O vacancy with added OH near the interface of nitrided SiO2 on the polar faces of 4H-SiC, nitrided a-SiO2 on 4H-SiC(0001), Si face, interface 1, 0.9 Å into the SiO2 by HSE06 (remark: one site in one model) → total spin magnetization in charge state +1 0.00 Bohr magnetons